Computed values

| Crystal | System | Method | Remark | Result |
|---|---|---|---|---|
| amorphous gallium-zinc oxide (5:1 Ga:Zn) | O atom (bonded to 2 Ga and 1 Zn; 3.01 Å from the defect) at an O vacancy (charge 0; the missing O was bonded to 3 Ga; nearest metals Ga at 1.4 Å, Ga at 1.5 Å, Ga at 2.1 Å, Ga at 3.2 Å and Ga at 3.3 Å) | LAK on r²SCAN geometries | such values missed their lab check; a learned potential made the glass | nuclear quadrupole coupling constant C_Q of ¹⁷O 5.09 MHz |
| an isolated pair of neutral Ni and Au atoms | lowest electronic state found, classical scattering by the repulsive part of the potential, by centre-of-mass energy | scalar-relativistic MP2 | not checked against measurements | momentum-transport cross section for collisions at 100 eV 4.42 Å² |
| first intermediate in the aqueous cleavage of the Si-N bond of Si(CH3)(NH2)2-NHSiH3 (a cluster model of SiCN) by water (helped by H3PO4) | 3 further explicit waters, etchant at 1 mol/L, associative path; at this point: adduct | ωB97M-V/SMD//B3LYP-D4 | - | Wiberg bond order (WBO) of the silicon–nitrogen bond to the leaving group 0.75; IAO partial charge of the central Si 1.64 e; IAO charge on the leaving N -1.15 e; Wiberg bond order of the new Si–O bond 0.38 |
| the gas-phase dissociative electron attachment e⁻ + CF3CH2OH → CF3CHOH⁻ (rearranged) + H | parent molecule: 2,2,2-trifluoroethanol | ωB97M-V//ωB97X-D3(BJ) | not checked against measurements | 0 K thermochemical threshold energy 1.71 eV |